First-principles data

r2SCAN+rVV10 predicts that the band of the rock of CH3 bonded to N (the 3rd highest in wavenumber of 3 such; 2 modes per cell) at the reacting site after the step SiMe3(NMe2) → SiMe3* + NMe2* on bare buckled-dimer Si(100)-p(2×2) surface (cell covering 1.2 square nanometres) (remark: the product may have lower forms) has an intensity-weighted mean harmonic frequency of 1082 cm⁻¹ and a harmonic frequency of the deuterated isotopologue (D replacing H) of 834 cm⁻¹.

r2SCAN+rVV10 predicts that the band of the bend of OH bonded to Si (mixed with the motion of the slab's own bonds; the lower in wavenumber of 2 such; one mode per cell) at the reacting site after the step O-H* + SiH2I2 → O-SiH2I* + HI on α-cristobalite SiO2(101) slab bearing 4.9 single silanols (≡Si-OH) per square nanometer of surface (cell covering 1.6 square nanometres) (remark: such values missed their lab check in r2SCAN+rVV10; the product may have lower forms; less sure, as it couples to atoms that were held) has a ν̃_harm of 840 cm⁻¹.